DFT results

When Cl substituting for Se in MoCu3Se4 [P-43m] (1 in 16) is calculated with BEEF-vdW (remark: doubtful: it includes the strain energy of another functional's geometry), the substitution energy E_sub is 0.62 eV.

When In at the Ge position in Tl₂CoGeO₆ [R3, #146] (1 in 4) is calculated with DFT (PBEsol), the substitution energy E_sub is 0.70 eV.

When a neutral Ir interstitial in SrIrIn2Ga2 [Pmma] (24-atom cell) is calculated with DFT (PBEsol), the mean density of states in a window of roughly ±0.4 eV centred on E_F is 0.217 states/eV per atom.

When PdTa₃ [Cmmm, #65] is calculated with r²SCAN+SOC, the formation enthalpy is -0.15 eV per atom.